{"formula": "rhombohedral ZnIn₂SnO₆", "sg": "R3, #146", "case": "(10-17) surface", "xc": "r2SCAN", "γ_surf [J/m²]": 1.21}
{"formula": "monoclinic Cu₂ZnSiTeSe₃", "sg": "Cm, #8", "xc": "the study of doping limits (r2SCAN+rVV10, against HSE06's band edges)", "n-type doping limit below the conduction band minimum [eV]": 0.99}